DFT results

Calculations on a (0001) film of Pt3Ag2 (about 12 Å thick, with Ni for the outermost Pt) with GGA-PBEsol yield a work function φ of 5.08 eV.
Calculations on a Ge-on-In substitution (site 2 of 2) in Ga2In4P3Sb3 (No. 1) (on 1 of 8 sublattice sites) with MS-B86bl (remark: doubtful: it includes the strain energy of another functional's geometry) yield a ΔE_sub of 0.93 eV.
Calculations on YSeF (yttrium fluoroselenide) (No. 194) with EV93 yield a theoretical largest spacing between adjacent energy levels near the Fermi level of 2.083 eV and a theoretical HOMO-LUMO gap of 2.083 eV.
With PET-OMat-S (machine-learned potential), we obtain for a (001) slab of Bi2Ca3Pd4 (No. 12) (8.9 Å slab) a surface energy of 0.67 J/m².
With MS-PBEl, we obtain for a (101) slab of MgRh5Ta4 (No. 123) (11.4 Å slab) (remark: doubtful: it includes the strain energy of another functional's geometry) a surface energy of 2.49 J/m².
Calculations on a two-dimensional (2D) nanosheet of InO3Sb (No. 148) (number of layers: 3) with MS0 (remark: doubtful) yield a me* of 1.91 m_e.
In the lab, ZrO2 (P42/nmc) shows a band gap of 5.8 eV (tetragonal). With HISS, we obtain for ZrO2 (zirconia) (No. 137) a theoretical largest spacing between adjacent energy levels near the Fermi level of 6.650 eV and a theoretical HOMO-LUMO gap of 6.650 eV.
Calculations on a (101) slab of CeSbTe (No. 129) (7.8 Å slab) with GGA-PBEsol yield a magnetic moment per atom of 0.26 μ_B/atom.
With r²SCAN, we obtain for AgPd2Y5 (No. 69) a mean density of states in a window of roughly ±0.4 eV centred on EF of 1.014 states/eV per atom.
With BEEF-vdW, we obtain for AuNbZr2 (No. 123) a mean density of states in a window of roughly ±0.4 eV centred on EF of 1.044 states/eV per atom.
With HSE06, we obtain for a Mn-on-Co substitution (6-fold site) in Co2In4Sc3 (No. 174) (on 1 of 6 sublattice sites) (remark: doubtful: it includes the strain energy of another functional's geometry) a ΔE_sub of 0.50 eV.
Calculations on a Cd-on-Al substitution in AlAu (No. 63) (on 1 of 12 sublattice sites) with r²SCAN yield a lattice parameter along the a axis of 3.201 Å, a cell parameter along the b axis of 10.42 Å, a unit-cell edge length c of 4.108 Å, an average distance from the impurity site to the 13 nearest atoms of 3.044 Å and a volumetric strain based on volume per atom of 1.448 %.
With r²SCAN, we obtain for a Zr-on-Gd substitution in CuGdO2 (No. 194) (on 1 of 8 sublattice sites) a net μ_spin per cell of 50 μB and a highest spin magnetic moment among all atomic sites of 6.924 μB.
With r²SCAN, we obtain for CoGa2Y2 (No. 12) a mean density of states in a window of roughly ±0.4 eV centred on EF of 0.729 states/eV per atom.
Calculations on an As-on-Si substitution in CsCl-type iron monosilicide (on 1 of 16 sublattice sites) with MS-PBEl (remark: doubtful: it includes the strain energy of another functional's geometry) yield a ΔE_sub of 2.06 eV.
With r²SCAN, we obtain for KSe4TeTl (No. 8) a lattice parameter along the a axis of 10.67 Å, a cell parameter along the b axis of 8.527 Å and a unit-cell edge length c of 5.204 Å.